First-principles data

Pt4S5Te3 (space group Pm), neutral S vacancy (site 5 of 5), 24-atom cell, from the pure elements | rVV10 | energy of formation 1.8 eV
Ir2NiCu2Al3 (space group Cmm2), neutral Ir-on-Cu antisite, 32-atom cell, from the pure elements | SevenNet-l3i5 (machine-learned potential) | energy of formation 0.1 eV
Hf<sub>3</sub>Ta<sub>2</sub>S<sub>3</sub>Se<sub>7</sub> (space group P3m1, #156), neutral missing Ta atom (v<sub>Ta</sub>) (site 2 of 2), relative to the pure elements, supercell of 45 atoms | MACE-MPA-0 (machine-learned potential) (remark: doubtful: it includes the strain energy of another functional's geometry) | energy of formation 3.1 eV
TiSi<sub>4</sub>C<sub>5</sub> (space group I-4, #82), neutral missing Ti atom (v<sub>Ti</sub>), relative to the pure elements, supercell of 40 atoms | AM05 (remark: doubtful: it includes the strain energy of another functional's geometry) | energy of formation 7.1 eV
NaBeP (space group P6<sub>3</sub>/mmc, #194), neutral P-on-Be antisite defect (P<sub>Be</sub>), relative to the pure elements, supercell of 54 atoms | PET-OMat-S (machine-learned potential) | energy of formation 1.5 eV
Fr<sub>2</sub>GeAs<sub>2</sub> (space group C2/c, #15), neutral Ge self-interstitial (Ge<sub>i</sub>), relative to the pure elements, supercell of 30 atoms | PET-MAD-S 1.6 (machine-learned potential) | energy of formation 1.4 eV
ordered Ta<sub>0.5</sub>Nb<sub>0.5</sub>W<sub>3</sub> (space group P4/mmm, #123), neutral missing Ta atom (v<sub>Ta</sub>), relative to the pure elements, supercell of 32 atoms | DFT-PBEsol | energy of formation 4.6 eV
La4CSe3 (space group P2/c), neutral Se-on-C antisite, 32-atom cell, from the pure elements | DFT-HSE06 (remark: doubtful: it includes the strain energy of another functional's geometry) | energy of formation -3.9 eV
Sn<sub>2</sub>GeSiO<sub>8</sub> (space group Imm2, #44), neutral O self-interstitial (O<sub>i</sub>), relative to the pure elements, supercell of 36 atoms | DFT-HSE06 | energy of formation 2.5 eV
β-silver cadmium iodide (space group I-42m, #121), neutral missing I atom (v<sub>I</sub>), relative to the pure elements, supercell of 35 atoms | DFT (LDA) (remark: doubtful: it includes the strain energy of another functional's geometry) | energy of formation 2.9 eV
Ga<sub>4</sub>N<sub>3</sub>As (space group Pm, #6), neutral missing As atom (v<sub>As</sub>) (site 1 of 2), relative to the pure elements, supercell of 32 atoms | PET-OMat-S (machine-learned potential) | energy of formation -0.1 eV
Zr<sub>4</sub>CO (space group P2/m, #10), neutral C self-interstitial (C<sub>i</sub>), relative to the pure elements, supercell of 24 atoms | PET-OMAD-S (machine-learned potential) | energy of formation -1.7 eV
V<sub>5</sub>GaB<sub>2</sub> (space group I4/mcm, #140), neutral missing B atom (Va<sub>B</sub>), relative to the pure elements, supercell of 32 atoms | PET-OMAD-S (machine-learned potential) | energy of formation 3.4 eV
K<sub>3</sub>ZrTa<sub>2</sub>O<sub>9</sub> (space group P-3m1, #164), neutral missing K atom (v<sub>K</sub>) (site 2 of 2), relative to the pure elements, supercell of 45 atoms | MACE-MPA-0 (machine-learned potential) | energy of formation 4.7 eV
TaNb<sub>3</sub>As<sub>2</sub>P<sub>2</sub> (space group C2, #5), neutral missing P atom (v<sub>P</sub>), relative to the pure elements, supercell of 32 atoms | SevenNet-l3i5 (machine-learned potential) | energy of formation 3.6 eV
W2Mo2S5Te3 (space group P3m1), neutral Te vacancy (site 2 of 3), 48-atom cell, from the pure elements | rVV10 | energy of formation 1.7 eV
Nb<sub>2</sub>Ru<sub>2</sub>Au (space group P4/mbm, #127), neutral Nb-on-Au antisite defect (Nb<sub>Au</sub>), relative to the pure elements, supercell of 30 atoms | DFT-HSE06 (remark: doubtful: it includes the strain energy of another functional's geometry) | energy of formation 0.6 eV
NaCuClI (space group P3m1, #156), neutral missing Cu atom (v<sub>Cu</sub>), relative to the pure elements, supercell of 36 atoms | N12 (remark: doubtful: it includes the strain energy of another functional's geometry) | energy of formation 0.0 eV
VTaC2 (space group P4mm), neutral Ta-on-V antisite (site 3 of 3), 48-atom cell, from the pure elements | DFT-HSE06 (remark: doubtful: it includes the strain energy of another functional's geometry) | energy of formation -0.6 eV
Ga3Al3PAs5 (space group Pm), neutral Al vacancy (site 1 of 3), 24-atom cell, from the pure elements | PET-OMAD-S (machine-learned potential) | energy of formation 3.5 eV
Au<sub>7</sub>CuSn<sub>8</sub> (space group P-3m1, #164), neutral Au-on-Sn antisite defect (Au<sub>Sn</sub>) (site 3 of 4), relative to the pure elements, supercell of 48 atoms | DFT-PBEsol (remark: doubtful) | energy of formation 0.6 eV
ordered PbS<sub>0.625</sub>Se<sub>0.375</sub> (space group P-1, #2), neutral missing S atom (v<sub>S</sub>) (site 2 of 3), relative to the pure elements, supercell of 32 atoms | PET-OMAD-S (machine-learned potential) | energy of formation 2.1 eV
Rh<sub>2</sub>NiGa<sub>3</sub> (space group P4/mmm, #123), neutral Rh-on-Ni antisite defect (Rh<sub>Ni</sub>), relative to the pure elements, supercell of 24 atoms | MS1 (remark: doubtful: it includes the strain energy of another functional's geometry) | energy of formation -0.5 eV
Sn<sub>2</sub>Si<sub>5</sub>C<sub>6</sub>Ge (space group P1, #1), neutral Ge self-interstitial (Ge<sub>i</sub>), relative to the pure elements, supercell of 28 atoms | DFT-HSE06 (remark: doubtful: it includes the strain energy of another functional's geometry) | energy of formation 5.8 eV